Calculated properties

We ran DFT (PBEsol) on YFeTl5 in I4/mmm and found that its density of states within about 0.4 eV of the Fermi level is 0.570 states/eV per atom, its shear modulus (Hill average) is 26.25 GPa, its Young's modulus (Hill average) is 68.72 GPa, its highest zone-centre vibration of the computed cell is 169.7 cm⁻¹, its largest spin moment on one atom is 2.342 μB and its Poisson's ratio (Hill average) is 0.309.
When PbTiAs2O8 in C2/m, monoclinic is calculated with hybrid DFT (HSE06), the volume is 14.3 Å³/atom.
When Nb2MoWSe8 in Pm, monoclinic is calculated with GFN1-xTB (tight binding) (remark: doubtful: it relaxed to a cell whose proportions differ from the given one's by over 8%), the density of states within about 0.4 eV of the Fermi level is 0.592 states/eV per atom.
We ran DFT (r2SCAN) on Sc4Sb2PSe in P4/mmm and found that its volume is 22.6 Å³/atom.
We ran r2SCAN+rVV10 on NbNi4 in R-3m, rhombohedral and found that its net moment is 0.52 μB/atom.
We ran SevenNet-0 (machine-learned potential) on LaDyCu2Si2 in P-3m1, trigonal and found that its bulk modulus is 87 GPa.
We ran hybrid DFT (HSE06) on LaYbH2O4 in Pm, monoclinic (remark: 4f levels left out) and found that its calculated smallest direct gap is 5.534 eV and its median energy of the optical transitions is 11.80 eV.
When NaHSe in P21/m, monoclinic (+2.25% shear deformation between [001] and [010]) is calculated with DFT (r2SCAN), the mean electron mass is 0.30 m_e.
We ran EAM (force field) on PdNiAu6 in I4/mmm, tetragonal and found that its elastic constant C44 is 51.29 GPa, its Poisson's ratio (Hill average) is 0.406, its longitudinal speed of sound in a polycrystal is 3.498 km/s, its transverse speed of sound in a polycrystal is 1.391 km/s and its elastic Debye temperature is 186.1 K.
When Ti2VPtN in P4/mmm, tetragonal (-1.5% (110) biaxial strain, out-of-plane dimension fixed) is calculated with DFT (PBEsol), the density of states within about 0.2 eV of the Fermi level is 0.666 states/eV per atom, the energy relative to the unstrained cell is 11.05 meV/atom and the mean in-plane stress, positive in tension is -9.048 GPa.
When La2RhIn4Si2 in I4/mmm, tetragonal is calculated with DFT (r2SCAN), the elastic constant C33 is 154.3 GPa, the elastic constant C44 is 41.25 GPa, the Poisson's ratio (Hill average) is 0.255, the longitudinal speed of sound in a polycrystal is 4.397 km/s, the transverse speed of sound in a polycrystal is 2.520 km/s and the elastic Debye temperature is 289.1 K.
We ran DFT (r2SCAN) on YCr2Si2 in I4/mmm, tetragonal and found that its volume is 17.0 Å³/atom.